Calculated properties

According to ωB97M-V/SMD//B3LYP-D4, TS-2 of aqueous F⁻ attack cleaving the Si–Si bond in SiH(SiH$_{3}$)$_{2}$-SiH$_{3}$, a silicon cluster model (6 further explicit waters, etchant at 1 mol/L, direct path with no adduct; at this point: Si-O forms and 2 H transfers) has an IAO net charge q(Si) of the central atom of 0.72 e, a leaving-silicon IAO charge of 0.03 e and a bond order (Wiberg) of the nascent Si–O bond of 0.18.

At the ωB97M-V/SMD//B3LYP-D4 level, TS3 of NH$_{2}$O⁻ attack on the Si-Si bond of the silicon cluster model SiH(SiH$_{3}$)(OH)-SiH$_{3}$ in aqueous solution (3 further explicit waters, etchant at 1 mol/L, associative path; at this point: H transfer) shows an IAO net charge q(Si) of the central atom of 1.20 e and a leaving-silicon IAO charge of -0.06 e.

According to ωB97M-V/SMD//B3LYP-D4, the fourth transition state in the aqueous cleavage of the Si-Si bond of SiF3-Si(OH)3 (a cluster model of silicon) by F⁻ (3 further explicit waters, etchant at 1 mol/L, associative path; at this point: Si-O forms and H transfer) has an IAO net charge q(Si) of the central atom of 2.03 e, a leaving-silicon IAO charge of 0.85 e and a bond order (Wiberg) of the nascent Si–O bond of 0.07.

According to ωB97M-V/SMD//B3LYP-D4, the third intermediate in the aqueous cleavage of the Si-Si bond of SiF3-SiF3 (a cluster model of silicon) by F⁻ (3 further explicit waters, etchant at 1 mol/L, associative path; at this point: with the bond broken and a new group on the center) has an IAO net charge q(Si) of the central atom of 2.08 e, a leaving-silicon IAO charge of 0.96 e and a Wiberg bond index (WBI) for the new Si-O bond of 0.58.